Computed values

Compound  Symmetry  Case  Functional  Remark  Result
AlGa2In3Sb6  Pm, #6  substitutional arsenic on the antimony site (AsSb) (next to 1 Ga and 3 In), on 1 of 12 sublattice sites  LAK  -  theoretical widest gap near the Fermi level 0.414 eV; theoretical gap between filled and empty levels 0.414 eV
PtScGe (0 0 1)  Pnma, #62  3.7 Å thick film  HSE03  doubtful: it includes the strain energy of another functional's geometry  surface energy 1.64 J/m²
Rh4MgGe6  I-42m, #121  neutral nitrogen interstitial defect (N(i)), 33-atom host supercell, chemical potentials taken from the elemental phases  optB88-vdW  doubtful: it includes the strain energy of another functional's geometry  defect formation energy 1.54 eV
Zr2N2O  I4/mmm  (100) surface, 10.0 Å film  HSE06 hybrid DFT  -  surface energy 1.11 J/m²
PuRb2Cl6  P-3m1, #164  -  HSE06 hybrid DFT  -  net moment 0.44 μB per atom
LaIr2GeP  Cmme  Si substituting for Ge, 1 in 6  HSE06 hybrid DFT  -  substitution energy -0.54 eV
Pb3SnSSe3  Amm2  neutral Sn-on-S antisite, 32-atom cell, from the pure elements  DFT (PBEsol)  -  defect formation energy 2.27 eV
AlNi4La2P3  P-4m2, #115  neutral phosphorus vacancy defect (VP) (4-fold site), 30-site supercell  mBEEF  -  density of states within about 0.4 eV of the Fermi level 0.642 states/eV per atom
ordered CaTe0.75Se0.25  Pm-3m, #221  neutral tellurium vacancy defect (VTe), 32-site supercell  HSE06 hybrid DFT  -  mean outward shift of the defect site's first shell of neighbours -0.087 Å; largest shift of a host atom 0.088 Å
Al2Y3  P4/mbm, #127  neutral aluminum on the yttrium site (AlY) (4-fold site), Al-rich environment, 30 atoms per supercell  r2SCAN meta-GGA  -  defect formation energy -0.76 eV
ordered Hf0.25Ti1.75N  Imm2, #44  -  MACE-MPA-0 (machine-learned potential)  -  bulk modulus 200 GPa
CaSb2O4  C2/m, #12  two-dimensional (2D) nanosheet, 2 ML  HISS  -  theoretical smallest direct gap 4.523 eV; hole mass (harmonic mean over directions) 1.050 m_e
ZrLaGe  P4/nmm, #129  -  HSE06 hybrid DFT  -  density of states within about 0.4 eV of the Fermi level 0.914 states/eV per atom
InZr4Te8  R-3m, #166  neutral tellurium vacancy defect (VTe) (3-fold site), 26-atom host supercell, chemical potentials taken from the elemental phases  PET-OMAD-S (machine-learned potential)  -  defect formation energy 2.77 eV
ordered BaSe0.75Te0.25  I4/mmm, #139  -  DFT (PBEsol)  -  volume 37.1 Å³ per atom
Al2Ga4As3P3  C2, #5  -  PET-OMAD-S (machine-learned potential)  -  longitudinal speed of sound in a polycrystal 5.479 km/s; transverse speed of sound in a polycrystal 3.090 km/s; elastic Debye temperature 368.3 K
Na2Te3Mo3O16  C2, #5  neutral lithium interstitial defect (Li(i)), 24-site supercell  DFT (PBEsol)  doubtful: the result may have an error that comes from the set-up or the analysis  largest spin moment on one atom 0.251 μB
ordered Zr2Ge0.5Si0.5  P4/mcc, #124  neutral krypton interstitial defect (Kr(i)), 24-site supercell  v2-sregTM  -  density of states within about 0.4 eV of the Fermi level 0.536 states/eV per atom
WGe2  Cmcm, #63  -  r2SCAN meta-GGA  -  energy of formation 0.36 eV per atom
NiIrCaP2  I-4m2, #119  substitutional arsenic on the phosphorus site (AsP), on 1 of 10 sublattice sites  HSE06 hybrid DFT  -  substitution energy 0.36 eV
VTaC2  P3  -  HSE12s+SOC  -  density of states within about 0.4 eV of the Fermi level 0.355 states/eV per atom
ZnSr2Sb2  Cmc21, #36  -  HSE06 hybrid DFT  -  energy of formation -0.96 eV per atom
ordered Mg0.2Cd0.2Zn0.6Te (0 1 0)  Cm, #8  4.4 Å thick film  WC  -  electron affinity 2.92 eV
ordered Ba0.5Sr0.5InI3  R3, #146  -  r2SCAN meta-GGA  -  energy of formation -1.53 eV per atom